surface step CH2C(CH)O* + O* → CH2C(C)O* + OH* on the (0001) face of ruthenium by rev-vdW-DF2 (remark: not checked against measurements) -> reaction energy at infinite separation of the adsorbed species 0.46 eV